crystal  space group  case  method  remark  result
Pb7S2Se2Te3  C2/m, #12  -  r²SCAN  -  a-axis length 7.682 Å; cell length b 4.435 Å; c-axis length 25.44 Å
Cs2Sr2AsBi  P4mm, #99  germanium atom occupying a bismuth lattice site, 1 out of 4  r²SCAN  -  a-axis length 5.588 Å; c-axis length 8.705 Å; average bond length at the dopant site (5 nearest neighbors) 3.317 Å; change in average atomic volume -1.386 %
MgBaAsH  P4/nmm, #129  -  HSE06  -  a-axis length 4.402 Å; c-axis length 9.518 Å; density 4.278 g cm⁻³; mean NN distance 2.672 Å; shortest interatomic distance 2.659 Å
ZnSnSb2  I-42d  Bi substituting for Sb, 1 in 16  r²SCAN  doubtful: the k-mesh, or the interpolation on it, may be too coarse  a-axis length 6.382 Å; c-axis length 12.51 Å
6H-silicon carbide  -  sulfur atom occupying a carbon lattice site (site 1 of 3), 1 out of 24  r²SCAN  -  a-axis length 3.099 Å; c-axis length 15.23 Å; change in average atomic volume 2.220 %
Zn2NbHf  P4/mmm, #123  scandium atom occupying a hafnium lattice site, 1 out of 8  r²SCAN  -  a-axis length 4.148 Å; c-axis length 3.896 Å; average bond length at the dopant site (12 nearest neighbors) 2.876 Å; change in average atomic volume 0.101 %
Cs3Cl2Br  P-3m1, #164  -  r²SCAN  -  a-axis length 5.025 Å; c-axis length 12.31 Å
BiLi2CsBr6  R-3, #148  palladium atom occupying a lithium lattice site, 1 out of 6  PBEsol  -  a-axis length 6.901 Å; c-axis length 25.93 Å; average bond length at the dopant site (6 nearest neighbors) 2.832 Å; change in average atomic volume 0.084 %